Calculated properties

BaBiO3 (space group C2/m, monoclinic); DFT (r2SCAN); reflectance at 450 nm 12 %; reflectance at 550 nm 14 %; reflectance at 633 nm 25 %; reflectance at 650 nm 24 %
AgAu7Ga2Sb2 (space group I4/mmm); DFT (r2SCAN); E_form 0.0 eV atom⁻¹
NiH2P2O6·6H2O (space group P21/c, monoclinic); r2SCAN+U+rVV10; E above hull 29 meV per atom; mass density 2.16 g/cc
Sr3LaMn2W2O12 (space group P1); r2SCAN+U; mean Bader charge on strontium atoms 1.63 e; mean Bader charge on lanthanum atoms 2.16 e; mean Bader charge on manganese atoms 1.55 e; mean Bader charge on tungsten atoms 2.99 e; mean Bader charge on oxygen atoms -1.34 e